DFT results

1. thermal ALD of RhAl on Al/Rh-terminated RhAl(110) from [RhCl(PF3)2]2, then AlH3(N(CH3)3), doses: 10 Pa for 2 s then 100 Pa for 10 s, with 5 s purges: a mean-field microkinetic model on rev-vdW-DF2 (worse than guessing on published processes) (remark: this model missed its lab check; growth from the precursor alone may be false; unlimited, CVD-like growth from an endless supply of gas, off the film's composition, with solid Rh2P favoured; the amount may depend on the film's assumed reach; the co-reactant alone keeps depositing its own metal; the outcome rests on a by-product's vapour pressure, which is very unsure) net Al growth per cycle (400 °C) 1.1e+07 atoms/nm², net Rh growth per cycle (400 °C) 100 atoms/nm²